## AlScY2N4 (space group No. 166)
DFT (PBEsol) results
shear modulus (Hill average): 115.5 GPa
Young's modulus (Hill average): 288.6 GPa
elastic constant C11: 347.4 GPa
elastic constant C12: 127.0 GPa
elastic constant C13: 96.34 GPa

## NbTaMo2 (space group Fm-3m)
PET-MAD-S 1.6 (machine-learned potential) results
shear modulus (Hill average): 73.48 GPa
Young's modulus (Hill average): 191.2 GPa
elastic constant C11: 275.1 GPa
elastic constant C12: 102.8 GPa
elastic constant C44: 66.08 GPa
Poisson's ratio (Hill average): 0.301